compound & system & method & remark & standard-state Gibbs free energy change (25 °C) [kJ/mol] \\
\hline
aqueous conversion of [Cu(CH3O3S)(H2O)3] (roughly tetrahedral, singlet, ligand bound by 1 sulfuryl O) to [Cu(CH3O3S)(H2O)2] (T-shaped, singlet, ligand bound by 1 sulfuryl O) & balanced by liquid water; ligand, in any protonation state: methanesulfonate & r2SCAN-D4/SMD//B3LYP-D4 with no outer waters & not checked against measurements & -6.7 \\
aqueous conversion of [RuF(OH)4(H2O)]⁻ (octahedral, triplet) to [RuF(OH)4]⁻ (trigonal bipyramidal, singlet) & water in the balanced reaction taken as liquid & r2SCAN-D4/SMD//B3LYP-D4 with no outer waters & not checked against measurements & 33.9 \\
the aqueous conversion of [WO2(H3SiO4)(OH)(H2O)2] (distorted octahedral, singlet, ligand bound by 1 O, protonated at O ×3) to [WO(H3SiO4)(OH)3(H2O)] (octahedral, singlet, ligand bound by 1 O, protonated at O ×3) & balanced by liquid water; ligand, in any protonation state: silicate & r2SCAN-D4/SMD//B3LYP-D4 with no outer waters & not checked against measurements & 9.6 \\
aqueous conversion of [La(C4H4O6)(H2O)7]⁺ (capped square antiprismatic, singlet, ligand bound by 2 carboxyl O, protonated at alcohol O ×2) to [La(C4H4O6)(H2O)6]⁺ (tricapped trigonal prismatic, singlet, ligand bound by 2 alcohol OH and 1 carboxyl O, protonated at coordinated alcohol O ×2) & balanced by liquid water; ligand, in any protonation state: L-tartrate & PBE0-D3(BJ)/SMD//B3LYP-D4 with no outer waters & not checked against measurements & -1.9 \\
aqueous conversion of [Sn(SO4)(OH)2(H2O)3] (octahedral, singlet, ligand bound by 1 sulfuryl O) to [Sn(SO4)(OH)2(H2O)2] (octahedral, singlet, ligand bound by 2 sulfuryl O) & balanced by liquid water; ligand, in any protonation state: sulfate & PBE0-D3(BJ)/SMD//B3LYP-D4 with no outer waters & not checked against measurements & 15.9 \\
aqueous conversion of [Mn(OH)2(H2O)3] (distorted trigonal bipyramidal, sextet) to [Mn(OH)2(H2O)2] (tetrahedral, sextet) & water in the balanced reaction taken as liquid & PBE0-D3(BJ)/SMD//B3LYP-D4 with no outer waters & not checked against measurements & -1.3 \\
aqueous conversion of [Ru(SO4)(OH)(H2O)4] (octahedral, doublet, ligand bound by 1 sulfuryl O) to [Ru(SO4)(OH)(H2O)3] (octahedral, doublet, ligand bound by 2 sulfuryl O) & balanced by liquid water; ligand, in any protonation state: sulfate & LC-ωPBE-D3(BJ)/SMD//B3LYP-D4 with no outer waters & not checked against measurements & 11.4 \\
the aqueous conversion of [WO2(C2H4NO2)(OH)(H2O)] (octahedral, singlet, ligand bound by 1 amine N and 1 carboxyl O) to [WO2(C2H5NO2)(OH)2(H2O)] (octahedral, singlet, ligand bound by 1 carboxyl O, protonated at amine N) & balanced by liquid water; ligand, in any protonation state: glycinate & ωB97M-V/SMD//B3LYP-D4 with 12 explicit outer waters and a learned potential's vibrations & not checked against measurements; unsure by about 10 kJ/mol & 3.0 \\
aqueous conversion of [Fe(C2H5NO2)(OH)(H2O)4]²⁺ (octahedral, sextet, ligand bound by 1 carboxyl O, protonated at amine N) to [Fe(C2H4NO2)(H2O)4]²⁺ (octahedral, sextet, ligand bound by 1 amine N and 1 carboxyl O) & balanced by liquid water; ligand, in any protonation state: glycinate & r2SCAN-D4/SMD//B3LYP-D4 with no outer waters & not checked against measurements & 21.7 \\
the aqueous conversion of [Zn(C2H6O2)(H2O)4]²⁺ (octahedral, singlet, ligand bound by 2 alcohol OH, protonated at coordinated alcohol O ×2) to [Zn(C2H6O2)(H2O)5]²⁺ (octahedral, singlet, ligand bound by 1 alcohol OH, protonated at alcohol O and coordinated alcohol O) & balanced by liquid water; ligand, in any protonation state: ethylene glycol & PBE0-D3(BJ)/SMD//B3LYP-D4 with no outer waters & not checked against measurements & 12.4 \\
the aqueous conversion of [Sb(C2O4)(OH)(H2O)] (distorted seesaw, singlet, ligand bound by 2 carboxyl O) to [Sb(C2O4)(OH)(H2O)2] (square pyramidal, singlet, ligand bound by 2 carboxyl O) & balanced by liquid water; ligand, in any protonation state: oxalate & LC-ωPBE-D3(BJ)/SMD//B3LYP-D4 with no outer waters & not checked against measurements & 8.4 \\
the aqueous conversion of [In(C2O4)(H2O)4]⁺ (octahedral, singlet, ligand bound by 2 carboxyl O) to [In(C2O4)(H2O)5]⁺ (pentagonal bipyramidal, singlet, ligand bound by 2 carboxyl O) & balanced by liquid water; ligand, in any protonation state: oxalate & ωB97M-V/SMD//B3LYP-D4 with 12 explicit outer waters and a learned potential's vibrations & not checked against measurements; unsure by about 10 kJ/mol & 23.0 \\